Calculated properties

[r2SCAN+rVV10] hydroxylated m-HfO₂(1̄11) with 2.3 terminal OH, 2.3 bridging OH and 2.3 H₂O per nm², N atom (in C12H33HfN4; bonded to 2 C and Hf; one of 2 alike) of reacted Hf(NEtMe)4 (turned into C12H33HfN4 (with H from the slab, on Hf and O)), coverage 0.76 per nm² (remark: other products may be lower): shortest N–C bond length = 1.46 Å, d_max(N–C) = 1.47 Å, bond distance R(N–Hf) = 2.09 Å, vertical offset Δz from the highest non-H atom of the pre-adsorption surface = 3.0 Å